Simulation summary

CCSD(T)//ωB97X-D3(BJ) gives the gas-phase protolysis NbF5 + CH3OH → Nb(CH3O)F4 + HF (remark: the same calculation in ωB97M-V missed its lab check on transition metals' reaction enthalpies) a ΔHr(T = 298 K) of -5.2 kJ/mol.
CCSD(T)//PBE0-D3(BJ) gives the gas-phase reaction Mg(EtCp)2 + NH3 → Mg(EtCp)(NH2) + EtCpH (remark: not checked against measurements) a 298 K reaction enthalpy of 93.0 kJ/mol.
r2SCAN+rVV10//PBE0-D3(BJ) predicts that the gas-phase reaction Al(CH3CH(CH2)CH3)2(Me-amd) → Al(CH3CH(CH2)CH3)(Me-amd)(CH3) + CH3CHCH2 (Me-amd: N,N'-dimethylacetamidinate) (remark: the same calculation in ωB97M-V missed its lab check) has a ΔHr(T = 298 K) of 81.6 kJ/mol.
r2SCAN+rVV10//PBE0-D3(BJ) predicts that the gas-phase reaction Rh(MeCp)(chd) → Rh(MeCp) + chd (chd: 1,3-cyclohexadiene) (remark: not checked against measurements) has a ΔHr(T = 298 K) of 362.1 kJ/mol.
PW6B95-D3(BJ)//ωB97X-D3(BJ) gives the gas-phase ligand exchange Ir(acac)(CO)2 + Si2H6 → IrH(CO)2 + CH3C(O)CHC(CH3)OSiH2SiH3 (acac: acetylacetonate) (remark: not checked against measurements) a ΔHr(T = 298 K) of 146.6 kJ/mol.
ωB97M(2)//PBE0-D3(BJ) gives the gas-phase reaction AlF3 + H2S → AlF2(SH) + HF (remark: not checked against measurements) a 298 K reaction enthalpy of 63.2 kJ/mol.
ωB97M-V//PBE0-D3(BJ) predicts that the gas-phase reaction Zn(OMe)2 → ZnH(OMe) + HCHO (remark: not checked against measurements) has a 298 K reaction enthalpy of 94.1 kJ/mol, a ΔGr at 298 K and 1 bar of 50 kJ/mol, a ΔGr at 500 K and 1 bar of 19 kJ/mol and a ΔGr at 700 K and 1 bar of -13 kJ/mol.
ωB97M-V//PBE0-D3(BJ) predicts that the gas-phase reaction Cu(thd)2 + HF → CuF(thd) + Hthd (thd: 2,2,6,6-tetramethyl-3,5-heptanedionato) (remark: not checked against measurements) has a 298 K reaction enthalpy of 74.6 kJ/mol, a ΔGr at 298 K and 1 bar of 53 kJ/mol, a ΔGr at 500 K and 1 bar of 37 kJ/mol and a ΔGr at 700 K and 1 bar of 22 kJ/mol.